DFT results

O7Pb3Zr2 (I4/mmm)
functional: DFT-PBEsol
electron band mass: 0.40 mₑ

Ge4Si3Sn (P-43m)
functional: GFN1-xTB (tight binding)
remark: without LO-TO splitting
highest Γ-point phonon frequency: 335 cm^-1

O2PbSn, nanosheet
functional: DFT (LDA)
electron band mass: 0.63 mₑ

CNbW (P3m1), constrained to the TaNbC lattice
functional: WC
average DOS within approximately ±0.2 eV of the Fermi level: 0.394 states/eV per atom
mean Fermi velocity ⟨vF⟩: 6.058 10⁵ m/s

Mn2O7Y2 (Fd-3m), -0.75% (001) biaxial strain
functional: DFT-PBEsol
highest spin moment of any atom: 2.767 Bohr magnetons
energy relative to the unstrained structure: 1.636 meV/atom
average in-plane stress (tensile positive): -2.941 GPa

CMo2N3Nb2 (P2/m), ε_[010] = -1%, uniaxial
functional: DFT-PBE
first-shell C bond distance (max.): 2.207 angstrom
mean transverse strain ε_trans: 0.250 %

AlO4ScZn (R3m), under biaxial strain of -3.6% in the (0001) plane, other dimensions fixed
functional: rigid-ion Morse (force field)
energy relative to the unstrained structure: 44.32 meV/atom
average in-plane stress (tensile positive): -20.35 GPa

AlCu2Zr (Fm-3m), constrained to the ZrCu2Cd lattice
functional: MACE-MPA-0 (machine-learned potential)
longitudinal sound velocity vl (polycrystalline): 5.079 km/s
isotropic aggregate VS: 2.870 km/s
Debye temperature derived from elastic moduli: 372.8 K

AgPt (Pm)
functional: DFT (r2SCAN)
average DOS within approximately ±0.2 eV of the Fermi level: 0.531 states/eV per atom

FeMnRh2 (P4/mmm)
functional: DFT-PBEsol
magnetic moment per atom: 0.0 μ_B/atom

Sr2ZrLaO6 (Fm-3m)
functional: DFT (LDA)
average DOS within approximately ±0.2 eV of the Fermi level: 0.582 states/eV per atom

Al2GaInN6Sc2 (C2), ordering with C2 symmetry, 57% of pairs unlike
functional: DFT-PBE
remark: doubtful: it includes the strain energy of another functional's geometry
energy per atom referenced to the C2-ordered phase with 71% unlike pairs: -7.597 meV/atom

Be3HgS4 (Pm), under 4.5 GPa pressure
functional: HSE06@PBE
calculated minimum direct band gap: 2.935 eV

Hf3N8Si3 (R3), ε_[1-100] = +0.5%, uniaxial
functional: DFT (LDA)
calculated minimum direct band gap: 2.642 eV

SrCoSO2 (P4/mmm)
functional: PET-OMat-S (machine-learned potential)
elastic tensor component C44: 7.17 GPa
VRH Poisson's ratio: 0.386

Ca2MnO6Ti (P4/mmm)
functional: WC
remark: not the ground state
DOS at the Fermi level: 0.081 states/eV per atom
spin polarisation of the electronic states near the Fermi level: 97.65 %
highest spin moment of any atom: 2.576 Bohr magnetons